Computed values

According to HSE06 hybrid DFT, Ti on Sn's site in rutile SnO2 (P42/mnm) (charge +1, spin 1/2, about C2v symmetry, nucleus: Sn with 6 O at 2.02 to 2.20 Å, 2.2 Å from the atom with the most spin, mean of 2 alike) (remark: the isotropic part lacks core polarization) has an A(¹¹⁹Sn) principal value (smallest in magnitude) of 100 MHz, an intermediate-magnitude principal value of the ¹¹⁹Sn hyperfine tensor of 106 MHz and a largest-magnitude principal value of the ¹¹⁹Sn hyperfine tensor of 121 MHz.